bare TiN(100) surface, reaction MoCl5 → MoCl4* + Cl* at a full inhibitor layer of butanethiol (bound by BuSH → C4H9S* + ½ H2; 5.6 per nm²), less one molecule per cell,, A = 1.78 nm², P = 10 Pa / transition-state theory on rev-vdW-DF2//r²SCAN+rVV10 (remark: not checked against measurements; from a constrained structure, not a true saddle; other bonds change too; the adsorbed precursor is ionized, so this holds only at about one per cell; the inhibitors move aside, over an unknown barrier; the reference layer relaxed to a lower form; the top may be a constrained point on the way into the layer; with estimated vibrations) / log10 of the net rate per site in s⁻¹, ignoring competing reactions (250 °C) -7.4 / log10 of the net rate per site in s⁻¹, ignoring competing reactions (400 °C) -6.0 / log10 of the net rate per site in s⁻¹, ignoring competing reactions (550 °C) -5.0
clean Cu(111) surface, reaction C2H5S* → C2H4 + SH* at a full inhibitor layer of ethanethiol (bound by EtSH → C2H5S* + ½ H2; 6.1 per nm²), lateral cell area: 1.48 nm² / transition-state theory on rev-vdW-DF2//r²SCAN+rVV10 (remark: r2SCAN+rVV10 missed its lab check on layers' densities and losses; with estimated vibrations) / log10 of the net rate per site in s⁻¹, ignoring competing reactions (150 °C) -5.1 / log10 of the net rate per site in s⁻¹, ignoring competing reactions (250 °C) -1.6 / log10 of the net rate per site in s⁻¹, ignoring competing reactions (350 °C) 0.8 / log10 of the net rate per site in s⁻¹, ignoring competing reactions (450 °C) 2.5
clean Ru(0001) surface, reaction HfCpCl3 → C5H4Cl3Hf* + H* (by C-H scission; HfCpCl3 = trichloro(cyclopentadienyl)hafnium) at a full inhibitor layer of butanethiol (bound by BuSH → C4H9S* + ½ H2; 5.7 per nm²), less one molecule per cell,, A = 1.57 nm², P = 10 Pa / transition-state theory on optB88-vdW//r²SCAN+rVV10 (remark: not checked against measurements; an unconfirmed saddle; assumes that the H is carried off; with estimated vibrations) / log10 of the net rate per site in s⁻¹, ignoring competing reactions (150 °C) -8.8 / log10 of the net rate per site in s⁻¹, ignoring competing reactions (250 °C) -7.5 / log10 of the net rate per site in s⁻¹, ignoring competing reactions (350 °C) -6.6
clean Mo(110) surface, reaction Mo(NtBu)2(NMe2)2 → Mo(NtBu)(NMe2)2* + NtBu* (Mo(NtBu)2(NMe2)2 = bis(tert-butylimido)bis(dimethylamido)molybdenum) at a full inhibitor layer of butanethiol (bound by BuSH → C4H9S* + ½ H2; 5.9 per nm²), A = 1.54 nm², P = 10 Pa / transition-state theory on optB88-vdW//r²SCAN+rVV10 (remark: not checked against measurements; a surface atom is drawn up, over an unknown barrier; from a constrained structure, not a true saddle; the final products' energy is unknown; the top may be a constrained point on the way into the layer; with estimated vibrations) / log10 of the net rate per site in s⁻¹, ignoring competing reactions (150 °C) -98.6 / log10 of the net rate per site in s⁻¹, ignoring competing reactions (250 °C) -81.0 / log10 of the net rate per site in s⁻¹, ignoring competing reactions (350 °C) -69.0
amorphous Al2O3 with 7.2 OH per nm², reaction SiMe(NMe2)3 → SiMe(NMe2)2* + NMe2* (SiMe(NMe2)3 = tris(dimethylamino)(methyl)silane), 1.11 nm² cell, gas at 10 Pa / transition-state theory on r²SCAN+rVV10 (remark: this method missed its lab check on sticking probabilities; a lower path may exist; one patch of a glass that a learned potential made; other bonds change too; the slab has a lower form; with estimated vibrations) / log10 of the net rate per site in s⁻¹, ignoring competing reactions (150 °C) -13.3 / log10 of the net rate per site in s⁻¹, ignoring competing reactions (250 °C) -11.8 / log10 of the net rate per site in s⁻¹, ignoring competing reactions (350 °C) -10.8 / log10 of the net rate per site in s⁻¹, ignoring competing reactions (450 °C) -10.3
amorphous HfO2 with 6.7 OH per nm², reaction Hf(NMe2)4 → HfC8H24N4(H)* (in which the surface's O-H bond parts, with what it took from the surface in brackets; Hf(NMe2)4 = tetrakis(dimethylamido)hafnium) at a full inhibitor layer of trichloro(propyl)silane (bound by Si(nPr)Cl3 + H* → SiC3H7Cl2* + HCl; 2.5 per nm²), 1.19 nm² cell, gas at 10 Pa / transition-state theory on rev-vdW-DF2//r²SCAN+rVV10 (remark: not checked against measurements; one patch of a glass that a learned potential made; the product can fall back, so it assumes a further step that takes 1 s; with estimated vibrations) / log10 of the net rate per site in s⁻¹, ignoring competing reactions (150 °C) -17.0 / log10 of the net rate per site in s⁻¹, ignoring competing reactions (250 °C) -17.7 / log10 of the net rate per site in s⁻¹, ignoring competing reactions (350 °C) -18.2
methylated amorphous SiO2 (a model of SiOCH), with 2.8 Si-CH3 and 1.4 OH per nm², reaction O-[C3H9Si]* + Ir(acac)3 → O-Ir(acac)2* + [C3H9Si]acac (Ir(acac)3 = tris(acetylacetonato)iridium) at a full inhibitor layer of (dimethylamino)trimethylsilane (bound by SiMe3(NMe2) + H* → SiC3H9* + C2H7N; 0.7 per nm²), 1.45 nm² cell, gas at 10 Pa / transition-state theory on r²SCAN+rVV10 (remark: not checked against measurements; crowded by its periodic images; from a constrained structure, not a true saddle; one patch of a glass that a learned potential made; the final products' energy is unknown; the slab may have a lower form; with estimated vibrations) / log10 of the net rate per site in s⁻¹, ignoring competing reactions (150 °C) -43.7 / log10 of the net rate per site in s⁻¹, ignoring competing reactions (250 °C) -36.2 / log10 of the net rate per site in s⁻¹, ignoring competing reactions (350 °C) -31.1
a-Si<sub>3</sub>N<sub>4</sub> surface bearing 4.3 NH<sub>2</sub> groups and 4.3 NH groups per nm², reaction [C2H3O2]* + Mo(PhEt)2 → [C2H3O2]Mo(PhEt)* + PhEt (Mo(PhEt)2 = bis(ethylbenzene)molybdenum) at a full inhibitor layer of acetic acid (bound by AcOH + NH2* → C2H3O2* + NH3; 4.3 per nm²), A = 1.16 nm², P = 10 Pa / transition-state theory on r²SCAN+rVV10 (remark: not checked against measurements; crowded by its periodic images; from a constrained structure, not a true saddle; its edge-sharing tetrahedra may be unusually reactive; one patch of a glass that a learned potential made; the slab has a lower form; the top may be a constrained point on the way into the layer; with estimated vibrations) / log10 of the net rate per site in s⁻¹, ignoring competing reactions (150 °C) -22.5 / log10 of the net rate per site in s⁻¹, ignoring competing reactions (250 °C) -18.8 / log10 of the net rate per site in s⁻¹, ignoring competing reactions (350 °C) -16.2